Formula & Space group & Method & C13 [GPa] & C33 [GPa] & C44 [GPa] & Largest local magnetic moment (spin contribution) [Bohr magnetons] & ν (Hill average) & Longitudinal acoustic velocity (polycrystalline average) [km s⁻¹] \\
\hline
Cu$_{4}$Pt$_{5}$Ni & P4/mmm, #123 & DFT (PBEsol) & 200.5 & 258.6 & 104.5 & 0.832 & 0.351 & 4.532 \\